Calculated properties

We ran DFT-r2SCAN on orthorhombic Sr<sub>2</sub>Ga<sub>3</sub>Ge (Fmmm, No. 69) and found that its bulk modulus is 51 GPa. When hexagonal AgCu<sub>2</sub>Ga<sub>3</sub>O<sub>6</sub> (P6<sub>3</sub>/mmc, No. 194) is calculated with DFT-HSE06, the volume is 11 Å³/atom. We ran DFT-r2SCAN on the trigonal Ac<sub>2</sub>Pd<sub>6</sub>Si(01-12) surface (P-3m1, No. 164) and found that its surface energy is 1.1 J/m2. We ran DFT-r2SCAN on the tetragonal NbMo<sub>7</sub>(100) surface (P4/mmm, No. 123) and found that its adsorption energy of whole H2O in r2SCAN is -0.82 eV. We ran HSE06 with spin-orbit coupling where it matters, at 300 K on tetragonal CuAl<sub>2</sub>AsSe<sub>2</sub> (I-4m2, No. 119) and found that its density-of-states mass of the holes in HSE06 is 0.75 mₑ. We ran DFT-r2SCAN on the (001) surface of SrRu2Al2B (P4/mmm) and found that its surface energy is 1.1 J/m2. We ran DFT-HSE06 on monoclinic Sr<sub>3</sub>As<sub>8</sub>Te<sub>3</sub> (P2<sub>1</sub>/m, No. 11) and found that its calculated band gap is 1.0 eV. We ran the study of doping limits (r²SCAN+rVV10, against HSE06's band edges) on trigonal Sc(SH)S (P3m1, No. 156) and found that its p-type doping limit above the valence-band top is 0.88 eV, its n-type doping limit below the conduction-band bottom is 1.58 eV and its lower doping limit is 0.88 eV. We ran DFT-r2SCAN on orthorhombic Ti<sub>2</sub>Nb<sub>3</sub>Al<sub>2</sub>Si<sub>2</sub> (Pnma, No. 62) and found that its volume is 16 Å³/atom. When orthorhombic Ba<sub>15</sub>EuNi<sub>16</sub>O<sub>32</sub> (Pmm2, No. 25) is calculated with r²SCAN+U, the energy of formation is -2.0 eV/atom. We ran DFT-r2SCAN on the (110) surface of FeAl3Si2 (Pbcn) (remark: on the first side of (110), N next to Al, H to Si) and found that its barrier to splitting adsorbed NH3 in r2SCAN is 0.58 eV, its transition-state energy for splitting NH3 in r2SCAN is -0.53 eV and its energy of NH3's fragments side by side in r2SCAN is -1.16 eV. When monoclinic Cs<sub>4</sub>Na<sub>2</sub>Li<sub>2</sub>Cu<sub>2</sub>Ga<sub>2</sub>Se<sub>5</sub>S<sub>3</sub> (C2, No. 5) is calculated with HSEsol, the net moment is 0.0 μB/atom. We ran r²SCAN+rVV10 on the orthorhombic Lu<sub>3</sub>Pd<sub>5</sub>(113) surface (Cmcm, No. 63) and found that its surface energy is 1.7 J/m2. We ran DFT-PBEsol on orthorhombic Ba<sub>3</sub>Cu<sub>4</sub>Si<sub>2</sub> (Cmmm, No. 65) (compare: mixture) and found that its volume in PBEsol is 23.98 Å³ per atom and its formation energy in PBEsol is -0.128 eV per atom. When cubic Be<sub>10</sub>Ge<sub>3</sub>Te<sub>16</sub> (P-43n, No. 218) is calculated with r²SCAN+rVV10, the shear modulus is 32 GPa and the Young's modulus is 78 GPa. When triclinic NaGdCd<sub>10</sub>O<sub>8</sub>S<sub>4</sub> (P1, No. 1) is calculated with DFT-r2SCAN, the bulk modulus is 64 GPa.